Simulation summary

Formula, Symmetry, Theory, Remark, Alloy formation enthalpy from the I-4m2 parent compounds HfZrCoSi2 and TiZrCoSi2 [meV/atom], Polycrystalline Poisson's ratio ν (Hill average), Isotropic aggregate VP [km/s], S-wave velocity of the polycrystalline material [km/s], θD from elastic constants [K]
HfTiZr2Co2Si4, C222, PBEsol, doubtful: it relaxed to a cell whose proportions differ from the given one's by over 8%, 4.080, 0.361, 5.632, 2.627, 352.8